DFT results

Q: What does r2SCAN meta-GGA give for the (101) surface of Sc6MgIn (P4/mmm) (ending in 2 Sc over ScIn)?
A: The work function is 2.86 eV.

Q: What does r2SCAN meta-GGA give for the (112) surface of Ti2OF5 (I4/mmm) (terminated by a half layer of Ti2F2, with OF3 beneath)?
A: The work function is 5.14 eV.